First-principles data

Compound; Symmetry; Theory; Total magnetic moment per atom [μB/atom]
Y5Fe2Bi; I4/mcm; DFT-r2SCAN; 0.00
monoclinic VO₂Te; C2/m; r2SCAN+U; 0.59
Ca2Co4Ge3P; P4mm; DFT-r2SCAN; 0.10
orthorhombic K₂Ce₂Se₅; Cmce; r2SCAN+rVV10; 0.00